Calculated properties

Within PBEsol + Boltzmann transport with a constant mean free path, Ba2 Bi3 (Immm, orthorhombic) (r2SCAN structure, axes a < b < c) (remark: the same calculation in r2SCAN missed its lab check; without dispersion, so weakly bound layers or chains may lie too far apart; a component's sign depends on the scattering that is assumed; so anisotropic that a polycrystal's value can lie far from the mean) is found to have an ordinary Hall coefficient R0 at 295 K in a weak field parallel to a (negative for electron-like carriers) of 3.66 ×10⁻¹⁰ m³/C, an ordinary low-field Hall coefficient RH for B ∥ b at 295 K (negative for electrons) of 25.5 ×10⁻¹⁰ m³/C, a low-field ordinary RH (295 K, H ∥ c) of 7.12 ×10⁻¹⁰ m³/C and a directional mean of the ordinary Hall coefficient for ωcτ ≪ 1 at 295 K (RH < 0 for electrons) of 12.1 ×10⁻¹⁰ m³/C. half-Heusler LiInSn (r2SCAN structure) was studied in PBEsol + Boltzmann transport with a constant mean free path (remark: the same calculation in r2SCAN missed its lab check), where its ordinary low-field Hall coefficient RH at 295 K (negative for electrons) equals -13.9 ×10⁻¹⁰ m³/C. Within LAK + Boltzmann transport with a constant mean free path, B2 Ba1 Ir2 (I4/mmm, tetragonal) (r2SCAN structure) (remark: the same calculation in r2SCAN missed its lab check) is found to have an ordinary Hall coefficient R0 at 295 K in a weak field parallel to a (negative for electron-like carriers) of -9.63 ×10⁻¹⁰ m³/C, a low-field ordinary RH (295 K, H ∥ c) of 12.7 ×10⁻¹⁰ m³/C and a directional mean of the ordinary Hall coefficient for ωcτ ≪ 1 at 295 K (RH < 0 for electrons) of -2.19 ×10⁻¹⁰ m³/C. Within r2SCAN + Boltzmann transport with a constant mean free path, Rh1 Si1 Y1 (Pnma, orthorhombic) (r2SCAN structure, axes b < a < c) (remark: this method missed its lab check; the bands' parts of the mean Hall coefficient nearly cancel, so unequal scattering could change even its sign) is found to have an ordinary Hall coefficient R0 at 295 K in a weak field parallel to a (negative for electron-like carriers) of 2.41 ×10⁻¹⁰ m³/C, an ordinary low-field Hall coefficient RH for B ∥ b at 295 K (negative for electrons) of 2.06 ×10⁻¹⁰ m³/C, a low-field ordinary RH (295 K, H ∥ c) of -3.65 ×10⁻¹⁰ m³/C and a directional mean of the ordinary Hall coefficient for ωcτ ≪ 1 at 295 K (RH < 0 for electrons) of 0.274 ×10⁻¹⁰ m³/C.